Calculated properties

tetragonal TiIrRuAl<sub>6</sub> [P4mm]; PET-OMat-S (machine-learned potential); B<sub>0</sub> 104 GPa
tetragonal Cd<sub>5</sub>OTe<sub>4</sub> [I-4m2]; SevenNet-l3i5 (machine-learned potential); B<sub>0</sub> 41 GPa
Sc2AlN3 [Pmmn]; r2SCAN; B<sub>0</sub> 227 GPa
monoclinic Ag<sub>2</sub>ZnSnS<sub>3</sub>Te [Cm]; MACE-MPA-0+D3(BJ) (machine-learned potential); B<sub>0</sub> 51 GPa
tetragonal AgAl<sub>2</sub>AsSe<sub>2</sub> [I-4m2]; BEEF-vdW; B<sub>0</sub> 53 GPa
monoclinic MgHfSiO<sub>5</sub> [Cc]; PBEsol; B<sub>0</sub> 113 GPa
zinc-blende cadmium(II) selenide; PBEsol; B<sub>0</sub> 52 GPa [experiment: CdSe (P63mc): bulk modulus = 55 GPa]
trigonal SrBaNI [P-3m1]; PBEsol; B<sub>0</sub> 43 GPa